Simulation summary

crystal; space group; theory; result
LaI5; P21212; r2SCAN+rVV10; "mass density 5.13 g/cm³; E_coh 3.07 eV per atom"
CdPdSb; F-43m; r2SCAN meta-GGA; "mass density 8.61 g/cm³; energy relative to competing phases -31 meV/atom; E_coh 2.95 eV per atom; electronic DOS g(E_F) 0.34 per eV per atom"